With ωB97X-D3(BJ), we obtain for the formation of Ta(CH3)3Cl and SiCl4 from Ta(CH3)3Cl2 and SiCl3 via gas-phase abstraction a Hirshfeld charge q(Ta) in the first product of 0.62 e, a new Si–Cl bond length in the second product of 2.02 Å, a Mayer bond index for the Si-Cl bond formed in the second product of 1.25 and a q_Hirshfeld(Si) in product 2 of 0.34 e. Calculations on the formation of Ta(CH3)3Cl and GeH3Cl from Ta(CH3)3Cl2 and GeH3 via gas-phase abstraction with ωB97X-D3(BJ) yield a Hirshfeld charge q(Ta) in the first product of 0.62 e, a new Ge–Cl bond length in the second product of 2.15 Å, a Mayer bond index for the Ge-Cl bond formed in the second product of 1.01 and a q_Hirshfeld(Ge) in product 2 of 0.33 e.